Calculated properties

formula & symmetry & system & theory & result \\
\hline
Mg₂Si₂GeO₈ & C2 & - & PBEsol & formation energy -2.57 eV per atom \\
Sc₆PtAl₂ intermetallic & P-62m & - & r²SCAN & DOS within ~0.2 eV of E_F 1.266 states/eV per atom \\
TlRbBi₂S₄ (thallium rubidium bismuth sulfide) & C2 & - & r²SCAN & formation energy -0.67 eV per atom \\
Sc₆SiGeC₂ & Fm-3m & +0.8% (001) biaxial strain & SevenNet-0 (machine-learned potential) & volume per atom 17.3 A^3/atom \\